* pyrite-type ZnSe2: r2SCAN meta-GGA hydrostatic pressure coefficient of the energy gap 7.6 meV/GPa, calculated change in band gap per unit volumetric strain -0.51 eV, calculated V(∂Eg^dir/∂V) 3.42 eV, inverse volume compressibility 66.5 GPa
* tetragonal MnO2 [I4/m]: r2SCAN+U hydrostatic pressure coefficient of the energy gap 22.5 meV/GPa, calculated change in band gap per unit volumetric strain -3.06 eV, calculated V(∂Eg^dir/∂V) -3.24 eV, normalized volume derivative of the magnetic moment, (V/M)(dM/dV) 0.52, inverse volume compressibility 136 GPa; vs lab value: MnO2 (pyrolusite, P42/mnm): bulk modulus 260 GPa (isothermal)
* Ba3In2MoO9 [P-3m1]: r2SCAN meta-GGA hydrostatic pressure coefficient of the energy gap -13.0 meV/GPa, calculated change in band gap per unit volumetric strain 1.84 eV, calculated V(∂Eg^dir/∂V) 1.74 eV, inverse volume compressibility 141 GPa
* Cs3SbBr6 [P42/m]: r2SCAN+rVV10 hydrostatic pressure coefficient of the energy gap -34.1 meV/GPa, calculated change in band gap per unit volumetric strain 0.56 eV, calculated V(∂Eg^dir/∂V) 0.27 eV, inverse volume compressibility 16.3 GPa